Simulation summary

S1 Se1 Si1 (space group Cmmm), nitrogen-for-selenium substitution | DFT-HSE06 (remark: further charges may be stable) | (0/−1) level relative to the valence band maximum 0.67 eV | (0/−1) level's depth below the conduction band minimum 2.37 eV
Ga1 O5 V2(0 0 1) surface (space group C2/c), terminated by half a plane of V over O, from the bulk band edges | r2SCAN+U | electron affinity (EA) 4.14 eV
Au2 O4 Sr1(1 1 0) surface (space group I4_1/a), terminated by half a plane of Au over O, from the bulk band edges | DFT-r2SCAN | electron affinity (EA) 4.53 eV
cuspidine (Ca4Si2O7F2), fluorine self-interstitial | r2SCAN with HSE06 band edges | (0/−1) level relative to the valence band maximum 2.28 eV | (0/−1) level's depth below the conduction band minimum 4.17 eV
Al2 Mg2 S5 (space group P-3m1), beryllium-for-aluminum substitution, at the allowed chemical potentials that minimize its formation energy | r2SCAN+rVV10 with HSE06 band edges (remark: further charges may be stable) | defect formation energy at the valence band maximum (q = +1) 1.06 eV | defect formation energy at the valence band maximum (q = 0) 0.54 eV | defect formation energy at the valence band maximum (q = -1) 1.29 eV
Nb1.5Fe0.5O5 (space group C2/c), random alloy | DFT-r2SCAN | mean abs. μ_spin in Fe spheres 1.96 Bohr magnetons | mean abs. μ_spin in O spheres 0.06 Bohr magnetons
Ga2 Se1 Si1 (space group I-42d), nitrogen-for-silicon substitution | r2SCAN with HSE06 band edges | zero-phonon line energy E_ZPL for capture of a hole by the defect with charge -1 1.04 eV | reorganization energy for hole capture by the q = -1 defect 0.62 eV | average vibrational quantum for hole capture by a center of charge -1 21 meV | Huang–Rhys factor (lower bound) for hole capture in the -1 charge state 29.7 | crossing-point barrier for nonradiative multiphonon hole capture by the center in charge state -1 0.07 eV
Ag1 Cr2 Te4(1 1 0) surface (space group Fd-3m), terminated by Te over Cr | r2SCAN+rVV10 | work function 5.51 eV